First-principles data

Calculations on ZrO₂:La (Pca2₁, 6.25% cation-site substitution, 1.56% of O sites vacant for charge balance) (ε_xx = ε_yy = -3% referred to the polar phase's (111) plane, this phase's own lowest-energy orientation, one SQS realization, Zr₃₀La₂O₆₃) with HSE06 on r2SCAN+rVV10 geometries (remark: not checked against measurements) yield an energy relative to the polar orthorhombic Pca2_1 film of -1.5 meV per formula unit. Calculations on P42/nmc tetragonal HfO₂, Gd on 6.25% of cation sites, compensating O vacancies on 1.56% of O sites (ε_xx = ε_yy = -3% referred to the polar phase's (001) plane, this phase's own lowest-energy orientation, one SQS realization, Hf₃₀Gd₂O₆₃) with GGA-PBEsol (remark: the same calculation in r2SCAN+rVV10 missed its lab check) yield an energy relative to the polar orthorhombic Pca2_1 film of 10.7 meV per formula unit. With r²SCAN, we obtain for tetragonal P42/nmc Hf₀.₅Zr₀.₅O₂ with N occupying 3.12% of anion sites and compensating V_O on 1.56% of O sites (ε_xx = ε_yy = +2% referred to the polar phase's (111) plane, this phase's own lowest-energy orientation, one SQS realization, Hf₁₆Zr₁₆O₆₁N₂) (remark: the same calculation in r2SCAN+rVV10 missed its lab check; the tetragonal cell is distorted, and is tetragonal only on average) an energy relative to the polar orthorhombic Pca2_1 film of 9.9 meV per formula unit. With LDA, we obtain for antipolar orthorhombic (Pbca) HfO2 with Y on 6.25% of the cation sites and compensating vacancies on 1.56% of the O sites (clamped to the polar phase's (111) plane at -1% biaxial strain, in its own lowest orientation, one quasi-random Hf30Y2O63 cell) (remark: not checked against measurements) an energy relative to the polar orthorhombic Pca2_1 film of -10.7 meV per formula unit. With r²SCAN, we obtain for HfO₂:Sr (Pca2₁, 3.12% cation-site substitution, 1.56% of O sites vacant for charge balance) (ε_xx = ε_yy = +2% referred to the polar phase's (001) plane, this phase's own lowest-energy orientation, one SQS realization, Hf₃₁SrO₆₃) (remark: not checked against measurements) an energy relative to the polar orthorhombic Pca2_1 film of -15.9 meV per formula unit. With r2SCAN+rVV10, we obtain for ZrO₂ (monoclinic, P21/c) (on a (011) polar-phase template at -1% epitaxial strain, each phase in its own minimum-energy orientation) (remark: not checked against measurements) an energy relative to the polar orthorhombic Pca2_1 film of 18.0 meV per formula unit. With GGA-PBEsol, we obtain for P42/nmc tetragonal HfO₂, Sc on 6.25% of cation sites, compensating O vacancies on 1.56% of O sites (ε_xx = ε_yy = -1% referred to the polar phase's (001) plane, this phase's own lowest-energy orientation, one SQS realization, Hf₃₀Sc₂O₆₃) (remark: the same calculation in r2SCAN+rVV10 missed its lab check) an energy relative to the polar orthorhombic Pca2_1 film of 54.7 meV per formula unit. With GGA-PBEsol, we obtain for Ti-doped monoclinic ZrO₂ (P21/c) with 12.5% of cation sites substituted (ε_xx = ε_yy = +2% referred to the polar phase's (001) plane, this phase's own lowest-energy orientation, one SQS realization, Zr₂₈Ti₄O₆₄) (remark: not checked against measurements) an energy relative to the polar orthorhombic Pca2_1 film of -76.8 meV per formula unit. Calculations on antipolar orthorhombic (Pbca) HfO₂ doped with 12.5 cat.% Y, charge-compensated by oxygen vacancies on 3.12% of the O sites (ε_xx = ε_yy = +2% referred to the polar phase's (111) plane, this phase's own lowest-energy orientation, one SQS realization, Hf₂₈Y₄O₆₂) with HSE06 on r2SCAN+rVV10 geometries (remark: not checked against measurements) yield an energy relative to the polar orthorhombic Pca2_1 film of -10.9 meV per formula unit. Calculations on ZrO₂:Sr (Pca2₁, 6.25% cation-site substitution, 3.12% of O sites vacant for charge balance) (ε_xx = ε_yy = -2% referred to the polar phase's (111) plane, this phase's own lowest-energy orientation, one SQS realization, Zr₃₀Sr₂O₆₂) with GGA-PBEsol (remark: not checked against measurements) yield an energy relative to the polar orthorhombic Pca2_1 film of 0.0 meV per formula unit. Calculations on P42/nmc tetragonal HfO₂, La on 6.25% of cation sites, compensating O vacancies on 1.56% of O sites (ε_xx = ε_yy = -2% referred to the polar phase's (001) plane, this phase's own lowest-energy orientation, one SQS realization, Hf₃₀La₂O₆₃) with GGA-PBEsol (remark: the same calculation in r2SCAN+rVV10 missed its lab check; the tetragonal cell is distorted, and is tetragonal only on average) yield an energy relative to the polar orthorhombic Pca2_1 film of 24.8 meV per formula unit. With r2SCAN+rVV10, we obtain for antipolar orthorhombic (Pbca) Hf₀.₅Zr₀.₅O₂ doped with 6.25 cat.% Sr, charge-compensated by oxygen vacancies on 3.12% of the O sites (ε_xx = ε_yy = -2% referred to the polar phase's (001) plane, this phase's own lowest-energy orientation, one SQS realization, Hf₁₅Zr₁₅Sr₂O₆₂) (remark: not checked against measurements) an energy relative to the polar orthorhombic Pca2_1 film of -52.7 meV per formula unit. Calculations on the P21/c monoclinic phase of ZrO₂ with Gd dopants at 12.5% of cation sites and charge-neutralizing O vacancies at 3.12% of sites (ε_xx = ε_yy = +2% referred to the polar phase's (001) plane, this phase's own lowest-energy orientation, one SQS realization, Zr₂₈Gd₄O₆₂) with r2SCAN+rVV10 (remark: not checked against measurements; a more distorted form of the stress-free polar phase is lower) yield an energy relative to the polar orthorhombic Pca2_1 film of -54.3 meV per formula unit. With r2SCAN+rVV10, we obtain for antipolar orthorhombic (Pbca) HfO₂ doped with 6.25 cat.% Ca, charge-compensated by oxygen vacancies on 3.12% of the O sites (ε_xx = ε_yy = 0% referred to the polar phase's (001) plane, this phase's own lowest-energy orientation, one SQS realization, Hf₃₀Ca₂O₆₂) (remark: not checked against measurements) an energy relative to the polar orthorhombic Pca2_1 film of -19.1 meV per formula unit. With r2SCAN+rVV10, we obtain for antipolar orthorhombic (Pbca) Hf₀.₅Zr₀.₅O₂ doped with 3.12 cat.% Ba, charge-compensated by oxygen vacancies on 1.56% of the O sites (ε_xx = ε_yy = -3% referred to the polar phase's (111) plane, this phase's own lowest-energy orientation, one SQS realization, Zr₁₆Hf₁₅BaO₆₃) (remark: not checked against measurements) an energy relative to the polar orthorhombic Pca2_1 film of -37.3 meV per formula unit. With r²SCAN, we obtain for the antipolar o-phase (Pbca) of ZrO₂ in which N replaces 3.12% of the host anions and charge-balancing vacancies take up 1.56% of the O sublattice (in its most stable orientation for a coherent match to the (001) plane of the polar polymorph under +2% biaxial strain, Zr₃₂O₆₁N₂ supercell) (remark: not checked against measurements) an energy relative to the polar orthorhombic Pca2_1 film of -15.7 meV per formula unit.